* Hf$_{4}$RhAg in P4/mmm, no. 123: DFT (r2SCAN) resistivity at 300 K 21.7 μΩ cm
* CuC$_{4}$N$_{2}$H$_{4}$Cl$_{2}$ in C2/m, no. 12, external pressure of 1.5 GPa: r²SCANh magnetic moment 0.08 μB/atom